1. diffusion of the Mo self-interstitial along the coincidence interface of tetragonal MoSi2(110) with β-Si3N4(0001), 3:1 lattice match, 29.9° rotation, strains of 3.1% and 2.8% in Si3N4: DFT (PBEsol) (remark: the same calculation in r2SCAN missed its lab check; an idealized interface; metastable, as the host can rebuild around the defect) segregation energy relative to the same defect in bulk MoSi2 (negative = favourable) -7.18 eV